DFT results

hexagonal ZnS, Cu substituting for Zn (CuZn) by hybrid DFT (HSE06) (remark: further charges may be stable) → (0/−1) charge transition level above the VBM 1.07 eV, (0/−1) charge transition level below the CBM 2.37 eV [experiment: ZnS (phase not stated): defect level above the valence band = 1250 meV (for Cu, acceptor), defect level above the valence band = 1.15 eV (for Cu, singly charged activator (acceptor), optical)]
tetragonal Cd2SnSiP4 in I-4, (101) slab, half a layer of P termination above Cd, from the bulk band edges by hybrid DFT (HSE06) → electron affinity χ 3.87 eV
orthorhombic MgTa2N4 in Cmcm, (001) slab, half a layer of MgN termination above N, from the bulk band edges by DFT (r2SCAN) → ionization energy 5.93 eV
orthorhombic Cs2LiAlP2 in Ibam by hybrid DFT (HSE06) (remark: The free layer's ionisation energy lies outside the usual range, so it may be wrong) → calculated monolayer band gap 0.56 eV
monoclinic Mo2S3 in P21/m, (10-2) slab, S termination above Mo (out of MoS) and S by DFT (r2SCAN) → WF 4.92 eV
m-ZrO2, Ca–Ta complex (CaZr–TaZr) by hybrid DFT (HSE06) (remark: the host may rearrange around Ca_Zr–Ta_Zr(+1)) → net spin moment at charge +1 0 Bohr magnetons
wurtzite GaN, N–N complex (N_i–N_i) by DFT (r2SCAN) → binding energy of the complex (positive means attraction) for (N_i–N_i)[+2] formed from N_i[+1] + N_i[+1] 1.55 eV, binding energy of the complex (positive means attraction) for (N_i–N_i)[+1] formed from N_i[0] + N_i[+1] 1.74 eV, binding energy of the complex (positive means attraction) for (N_i–N_i)[0] formed from N_i[0] + N_i[0] 1.62 eV
triclinic Gd4Zr3O12 in P-1 by DFT (r2SCAN) → convex hull distance ΔE_hull 0.0 meV atom⁻¹, E_coh 7.31 eV per atom, D_calc 6.99 g/cc
tetradymite-type Bi2Te2Se, Eu substituting for Bi (EuBi), at the chemical potential limit most favorable to the defect by r2SCAN+rVV10 with HSE06 band edges (remark: further charges may be stable) → formation energy (EF = Eg/2) 0.62 eV
CePd2Sn2 in P21/m, neutral Pd vacancy, site 2e at 0.79 0.25 0.0, Pd-rich by DFT (r2SCAN) → defect formation energy 1.31 eV
CaAu0.5Cu0.5In2 in Cmcm, random alloy by DFT (r2SCAN) → mixing enthalpy ΔH_mix 2.5 meV atom⁻¹, interaction parameter of mixing Ω_mix 0.040 eV per shared site, D_calc 7.25 g/cc, unit-cell volume increase over the Vegard value 0.1 %
NaPrO2 in I41/amd, Eu on Pr's site, in the growth that favours it most by r2SCAN with HSE06 band edges → formation energy (EF = Eg/2) 0.05 eV
monoclinic Na2Cu2ZrS4 in C2/m, (001) slab, Na termination above S by DFT (r2SCAN) → specific surface energy 0.34 J m⁻²
monoclinic GaVO4 in C2/m, (100) slab, O termination above V by DFT (r2SCAN) → E − E_VBM of occupied surface states 0.37 eV, mean in-plane tensile surface stress -0.3 N/m
orthorhombic MgHf2In3 in Cmmm, (001) slab, Hf2In termination above MgIn2 by DFT (r2SCAN) → WF 4.26 eV
tetragonal Cu2AlBS4 in I-4, missing S atom (VS) by r2SCAN with HSE06 band edges → free-to-bound emission linewidth at 300 K (hole capture in charge state -1) 0.31 eV
cubic diamond (C), O–O complex (OC–OC) by hybrid DFT (HSE06) → (+2/+1) charge transition level above the VBM 1.57 eV, (+2/+1) charge transition level below the CBM 3.73 eV, (+1/0) charge transition level above the VBM 2.16 eV, (+1/0) charge transition level below the CBM 3.15 eV, (0/−1) charge transition level above the VBM 4.17 eV, (0/−1) charge transition level below the CBM 1.13 eV
orthorhombic Sb2Se3, Na substituting for Sb (NaSb), growth environment most conducive to this defect, lattice site 4c (0.03, 0.25, 0.17) by r2SCAN+rVV10 with HSE06 band edges (remark: further charges may be stable) → formation energy in the 0 charge state with the Fermi level at the valence band maximum 0.76 eV, formation energy in the -1 charge state with the Fermi level at the valence band maximum 1.41 eV, formation energy in the -2 charge state with the Fermi level at the valence band maximum 1.45 eV
wurtzite ZnO in P63mc, N–Na complex (NO–NaZn) by DFT (r2SCAN) (remark: N_O–Na_Zn(+4) may not be converged) → (+4/+2) charge transition level above the VBM -0.42 eV
monoclinic Ca2Sb2S5 in P21/c, Te substituting for Sb (TeSb), site 4e, (x, y, z) = (0.38, 0.66, 0.95), μ limit with the lowest defect E_form by r2SCAN+rVV10 with HSE06 band edges (remark: further charges may be stable) → formation energy in the +1 charge state with the Fermi level at the valence band maximum -0.34 eV, formation energy in the 0 charge state with the Fermi level at the valence band maximum 0.91 eV, formation energy in the -1 charge state with the Fermi level at the valence band maximum 2.03 eV, formation energy in the -2 charge state with the Fermi level at the valence band maximum 3.72 eV, formation energy in the -3 charge state with the Fermi level at the valence band maximum 5.11 eV
monoclinic Ca3NiAg in P21/m, (001) slab, Ca termination above Ag by DFT (r2SCAN) → outward shift δz of outer Ca atoms with respect to mid-slab 0.05 Å
Sr2BiV3O11 in P-1, (100) surface, ending in O over O, from the bulk band edges by hybrid DFT (HSE06) → ionization energy 7.45 eV
orthorhombic HgP2 in Pna21, Se substituting for P (SeP), Wyck. 4a, frac. coords. 0.01 0.73 0.15 by r2SCAN with HSE06 band edges → E_ZPL (hole capture, initial charge -1) 1.04 eV, lattice reorganization energy λ (h⁺ capture, initial q = -1) 0.52 eV, mean energy of the phonons coupled to hole capture by a centre of charge -1 16 meV, lower bound on the Huang–Rhys factor S for hole capture in charge state -1 32.9, classical hole capture barrier from the configuration coordinate diagram (initial charge -1) 0.13 eV, PL peak position for radiative hole capture by the -1 charge state 0.52 eV
hexagonal SrYSi4N7 in P63mc, neutral missing N atom (VN), Wyckoff 6c, x = 0.49, y = 0.51, z = 0.73, nitrogen-rich by DFT (r2SCAN) → formation energy before relaxation 4.76 eV, change in net magnetisation 1 Bohr magnetons